## reaction CHC* → CH* + C* on Si-terminated hexagonal MoSi2(10-11)
rev-vdW-DF2 results
remark: not checked against measurements
reaction energy with each species adsorbed separately: 0.25 eV

## clean (110) surface of tungsten, reaction HfCp2Cl2 → C10H9Cl2Hf* + H* (by C-H scission; HfCp2Cl2 = dichlorobis(cyclopentadienyl)hafnium) at a full inhibitor layer of butanethiol (bound by BuSH → C4H9* + S* + ½ H2; 2.7 per nm²), in-plane cell area 1.48 nm², pressure of the gas 10 Pa
transition-state theory on r2SCAN+rVV10 results
remark: not checked against measurements; assumes that the H is carried off; the inhibitors move aside, over an unknown barrier; with estimated vibrations
log10 of the net rate per site in s⁻¹ at 150 °C, ignoring competing reactions: -12.3
log10 of the net rate per site in s⁻¹ at 250 °C, ignoring competing reactions: -10.3
log10 of the net rate per site in s⁻¹ at 350 °C, ignoring competing reactions: -9.0

## polar orthorhombic ZrO$_{2}$ (space group Pca2_1) with compensating V_O on 1.56% of O sites and Y on 6.25% of cation sites, the dopants filling adjacent cation planes normal to the b axis in turn, σ = 0, Zr$_{30}$Y$_{2}$O$_{63}$ supercell
r2SCAN+rVV10 results
effective coordination number (ECN) of Y: 6.4
mean bond length around Y: 2.263 Å
effective coordination number (ECN) of Zr: 6.6
mean bond length around Zr: 2.143 Å
effective coordination number (ECN) of O: 3.4
mean bond length around O: 2.147 Å

## InAs (F-43m) with Tl on 6.25% of the In sites (1.1×10²¹ cm⁻³), periodic array of neutral dopants, at the undoped r2SCAN+rVV10 lattice, no spin-orbit coupling
TASK on r2SCAN geometries results
remark: the same calculation in HSE06 missed its lab check
calculated doping-induced change in the separation of the host-like conduction and valence band edges: -0.138 eV